Computed values

With r2SCAN+rVV10, we obtain for Ge₂ICl₃ [Cm] an enthalpy of formation of -0.8 eV per atom. With r2SCAN+rVV10, we obtain for Tb₂ZnSb₄ [P-4m2] a volume per atom of 26 Å^3/atom. Calculations on IrGe [Pnma] with PBEsol, Reuss's bound at 300 K yield a Reuss lower bound on the bulk modulus at T = 300 K from GGA-PBEsol of 180.1 GPa. With r2SCAN, we obtain for Zn₄SbPI₂ [I-4] a calculated band-gap energy of 1.9 eV.